Calculated properties

Task: estimate the LAK on r2SCAN geometries result for an H atom (of a hydroxyl; nearest O at 0.975 and 1.89 Å; its O has In at 2.18 Å (which has 5 O), In at 2.26 Å (4 O)) at interstitial H (charge -1; as a hydroxyl; nearest metals Ga at 2.4 Å, In at 2.5 Å, Zn at 2.6 Å, In at 2.6 Å and Ga at 3.5 Å) in amorphous InGaZnO4 (cooled at 3 K/ps) (remark: such values missed their lab check, which had only other elements; a learned potential made the glass; metals trap two of the electrons, and in HSE06 such forms are almost never as stable as charge +1; includes a lasting rearrangement of the glass).
Answer: ²H quadrupole coupling constant C_Q 0.260 MHz and quadrupolar asymmetry 0.09